{"compound": "bare C54-TiSi2(001)", "system": "surface Ti atom (bonded to 8 Si, and to Cl of the adsorbate; level with the adsorbate-free surface's top heavy atom; one of 2 alike) beside reacted TiCl4 (split into Cl3Ti (on Si and Ti) and Cl (on Ti)), coverage 0.64 per nm²", "method": "PBEsol ΔSCF on r2SCAN+rVV10 geometries", "remark": "its lab check passed, but had no case like this; the thin slab distorts; the surface is metastable, as it has a lower form; its calibration, in a metal, may not carry over; other products may be lower", "core-level Ti 2p3/2 binding energy (from the Fermi level, calibrated to one measured line) [eV]": 454.02}
{"compound": "TiN(100) (clean surface)", "system": "surface Ti atom (bonded to 5 N, and to N of the adsorbate; 0.1 Å below the adsorbate-free surface's top heavy atom) beside intact adsorbed Zr(NMe2)4, 0.86 nm⁻² coverage", "method": "RPBE ΔSCF on r2SCAN+rVV10 geometries", "remark": "its lab check passed, but had no case like this; its calibration, in a metal, may not carry over", "core-level Ti 2p3/2 binding energy (from the Fermi level, calibrated to one measured line) [eV]": 454.65}